{"formula": "zinc-blende GaP", "sg": "F-43m", "case": "Re on Ga's site, net spin 0 μB at charge 0 and 1 μB at charge -1", "xc": "HISS", "remark": "such values missed their lab check", "free-to-bound emission linewidth at 0 K (electron capture in charge state 0) [eV]": 0.14, "luminescence band width at 0 K for capture of a hole by the defect with charge -1 [eV]": 0.15}